rev-vdW-DF2 predicts that the band of the rock of CH3 bonded to Al (mixed with the motion of the slab's own bonds; antisymmetric Al-O stretch of O bonded to two Al and C; the lower in wavenumber of 2 such; 6 modes per cell) at the reacting site after the step O-SiMe3* + [AlMe2(OiPr)]2 → O-Al2Me3(OiPr)2* + SiMe4 (earlier: SiMe3(NMe2) binds at O-H and loses NMe2 as HNMe2) on α-cristobalite SiO2(101) surface with 4.9 single silanol groups per nm² (1.6 nm² cell) (remark: not checked against measurements; the product may have lower forms; less sure, as it couples to atoms that were held) has an infrared intensity (per cell, field normal to the surface) of 21 km/mol.